r2SCAN+rVV10 gives Hf₅Sn₂S₁₂ (C2/m, No. 12) an atomic volume of 23 Å^3/atom.
HSE06 gives BaThI₆ (P-31c, No. 163) a calculated band gap of 4.1 eV.
r2SCAN+rVV10 predicts that Rb₃As₂I₉ (P-3m1, No. 164) has a net spin moment of 0.0 Bohr magnetons per atom.
r2SCAN+rVV10 predicts that KSbSeS (Cc, No. 9) has a mass density of 3.62 g/cm^3, a signed distance to the hull of all other phases (positive above) of 17 meV per atom and an atomization energy per atom of 3.20 eV atom⁻¹.
r2SCAN+U predicts that BaCoTeO₆ (C2/c, No. 15) has an E_form of -1.7 eV atom⁻¹.
r2SCAN predicts that YAsSe (P4/nmm) has a mass density of 6.03 g/cm^3, an atomization energy per atom of 4.81 eV atom⁻¹ and a density of states at the Fermi energy of 0.118 per eV per atom.
r2SCAN, quasi-harmonic to first order predicts that PbFCl-type LaSeF (P4/nmm) has a direction-averaged linear expansion coefficient αL(300 K) computed with the r2SCAN functional of 14.3 ppm/K, an average linear thermal expansion coefficient from 300 to 1000 K calculated with r2SCAN of 14.9 ppm/K, an average Grüneisen parameter at room temperature (r2SCAN) of 1.96, a linear thermal expansion coefficient along the a axis at room temperature (r2SCAN) of 14.7 ppm/K, a r2SCAN lattice thermal expansion coefficient (1/b)(db/dT) at room temperature of 14.7 ppm/K and an axial thermal expansivity (1/c)(dc/dT) at room temperature from the r2SCAN meta-GGA of 13.5 ppm/K.
r2SCAN+rVV10 gives CsK₂Cu₂Cl₇ (Cmcm, No. 63) a net spin moment of 0.0 Bohr magnetons per atom.